Q: What does HSE06 give for the (110) CoFe3MnNi surface (#99) (thickness t = 5.2 Å)?
A: The magnetic moment is 2.6 μB/atom.

Task: estimate the r2SCAN result for CrInS3 (#36).
Answer: magnetic moment 0.6 μB/atom

Q: What does AM05+SOC give for TiNbCo2Pt2Al2 (C222)?
A: The magnetic moment is 0.1 μB/atom.

Q: What does r2SCAN give for the (110) surface of Fe2Al (I41/amd) (7.6 Å film)?
A: The magnetic moment is 1.7 μB/atom.

Q: What does HSE06 give for the (010) FeO6Sr2Ta surface (#14) (thickness t = 8.4 Å) (remark: not the ground state)?
A: The magnetic moment is 0.5 μB/atom.

Task: estimate the r2SCAN result for BaEu3O10Ti4 (#139).
Answer: magnetic moment 1.2 μB/atom

Q: What does LDA+U give for the (10-10) Ba2F6Ni surface (#164) (thickness t = 9.9 Å)?
A: The magnetic moment is 0.2 μB/atom.

Q: What does HISS give for the (110) facet of manganese dioxide (MnO2) (#87) (thickness t = 13.7 Å) (remark: not the ground state)?
A: The magnetic moment is 1.0 μB/atom.

Q: What does r2SCAN give for the (10-10) Hg2U surface (#191) (thickness t = 13.2 Å)?
A: The magnetic moment is 1.2 μB/atom.

Task: estimate the r2SCAN result for M'-type dysprosium tantalate (remark: not the ground state).
Answer: magnetic moment 0.8 μB/atom

Task: estimate the r2SCAN result for a thin (110)-oriented layer of FeNi (thickness ≈ 10 Å, indexed as {110} in the underlying cubic cell, Mn substituted for the outermost Fe).
Answer: magnetic moment 2.0 μB/atom

Task: estimate the PBEsol result for BaRhTeO6 (P312).
Answer: magnetic moment 0.1 μB/atom

Q: What does r2SCAN give for the (100) CsK2O4Os surface (#119) (thickness t = 12.8 Å)?
A: The magnetic moment is 0.1 μB/atom.

Q: What does LDA give for Gd2In3Yb (#164)?
A: The magnetic moment is 2.4 μB/atom.

Task: estimate the HSE06 result for the (100) GeTiY surface (#139) (thickness t = 4.0 Å).
Answer: magnetic moment 0.7 μB/atom

Task: estimate the r2SCAN result for Ir2Si2Tb (#129).
Answer: magnetic moment 1.2 μB/atom

Q: What does PBEsol give for Fe2Co3Ge (P-3m1)?
A: The magnetic moment is 1.6 μB/atom.

Task: estimate the r2SCAN result for the (010) CrNbTe5 surface (#11) (thickness t = 5.7 Å).
Answer: magnetic moment 0.4 μB/atom

Q: What does PBEsol give for the (100) CGe2Mn2Zr2 surface (#139) (thickness t = 7.6 Å)?
A: The magnetic moment is 0.4 μB/atom.

Task: estimate the HSE06 result for the (110) surface of FeCo5 (P4/mmm) (3.5 Å film) (remark: doubtful: the cells may be in different spin or electronic states, so their differences needn't come from the stated change).
Answer: magnetic moment 2.2 μB/atom

Task: estimate the HSE12s result for FeRh2In (Fm-3m).
Answer: magnetic moment 1.3 μB/atom

Q: What does r2SCAN give for the (100) CoGaGe surface (#129) (thickness t = 7.8 Å)?
A: The magnetic moment is 0.0 μB/atom.

Q: What does PBEsol give for the (110) Br4Cl2ReTl2 surface (#12) (thickness t = 11.5 Å) (remark: not the ground state)?
A: The magnetic moment is 0.3 μB/atom.

Q: What does r2SCAN give for the (100) Co3Ni4V surface (#139) (thickness t = 6.9 Å) (remark: doubtful)?
A: The magnetic moment is 0.8 μB/atom.